vdW-DF3-opt2 run on monoclinic Ir3Rh5Sn4 [Pm] (remark: doubtful: it includes the strain energy of another functional's geometry) finished: Rh2Sn–Ir2Sn mixing energy (Pnma endmembers as reference) = 2.148 meV per atom
PBEsol run on tetragonal YScZn6 [P4/mmm] finished: mean density of states in a window of roughly ±0.4 eV centred on E_F = 0.298 states/eV per atom
r2SCAN run on Li3WO3F3 [R3] finished: reciprocal of the direction-averaged inverse hole effective mass = 3.425 m_e
r2SCAN run on Ba2NH [P-3m1], (11-20) surface, 5.8 Å film finished: conduction band minimum below the vacuum level = 1.07 eV
r2SCAN run on Pd5Sn [Cmmm] finished: formation enthalpy = -0.36 eV/atom
HSE12 run on monoclinic Sr2UCu2S5(010) slab [C2/m], 7.8 Å thick finished: magnetic moment = 0.20 μB/atom
PBEsol+SOC run on monoclinic IrCo7Ni2 [C2/m] finished: magnetic moment = 1.26 μB/atom
HSE06 run on tetragonal B2CS(110) slab [I-42d], 5.8 Å thick finished: conduction band minimum below the vacuum level = 3.90 eV
r2SCAN+SOC run on orthorhombic Hf5TaRu6 [Immm], Ta_Hf^× (site 1 of 3), cell size N_atoms = 24 finished: mean density of states in a window of roughly ±0.4 eV centred on E_F = 0.560 states/eV per atom
PET-OMAD-S+D3(BJ) (machine-learned potential) run on monoclinic SrZrPdTe3 [P2_1/m] finished: mean atomic volume = 25.4 Å^3/atom
vdW-DF3-opt1 run on Nb14WFe [P4/mmm], neutral Nb vacancy (site 2 of 5), 32-atom cell finished: mean density of states in a window of roughly ±0.4 eV centred on E_F = 1.076 states/eV per atom
r2SCAN run on tetragonal RuCo3CuAl3 [P4mm] finished: a-axis length = 3.001 Å, c = 10.94 Å